Calculated properties

We ran r2SCAN on Pt at the coincidence heterointerface formed by Ta-terminated trigonal Ta2N(0001) and Cu(111) (most stable site, one solute atom per 0.72 nm², matched at 13:9 surface cells, rotated by 13.9°, Ta2N strained by -1.2% and -1.2%) (remark: an idealized interface, with no sites tried inside the Ta2N) and found that its shortest Pt-Cu distance from the solute is 2.48 Å, its shortest Pt-Ta distance from the solute is 2.65 Å, its Bader charge of the Pt solute is -1.09 e and its Voronoi volume of the Pt solute is 13.3 Å³.